Computed values

* a Si dangling bond (backed by three Si) near the interface of Al2O3 on Si(001), 0.9 Å into the Si from interface 1, the upper (001) face of Si against Al2O3, total charge 0, reaction: Si• + NH3 → Si-NH2 + H: LC-ωPBE (remark: one path at one site in one model; the bonds that change differ from those named; the released atom ends up bonded, not free; not checked against measurements) forward barrier 1.85 eV
* a regular O atom near the interface of amorphous HfO2 on amorphous InGaZnO4, 1.8 Å into the amorphous HfO2 from interface 2, total charge +1, reaction: O-H → H on another O, sought towards the channel's middle: HISS (remark: one path at one site in one model; not checked against measurements) forward barrier 0.89 eV